First-principles data

Compound  Symmetry  System  Functional  Remark  Result
hexagonal CsZnP  P6̄m2, no. 187  under uniaxial strain of -2.4% in the [11̄00] direction  r2SCAN+D3(BJ)  doubtful  CBM effective mass 0.57 m0
tetragonal AgZn₂GaO₄  I4̄2m, no. 121  -  HSEsol  -  theoretical minimum vertical band gap 1.767 eV